* CsCl-type TlI (Pm-3m): AM05 (remark: too near zero to be told from an imaginary frequency; without LO-TO splitting) highest Γ-point phonon frequency 17 cm⁻¹; vs observed: zone-centre TO phonon = 52 cm⁻¹ (CsCl type)
* orthorhombic YFeO3 (Pnma): vdW-DF2 E_form -2.75 eV per atom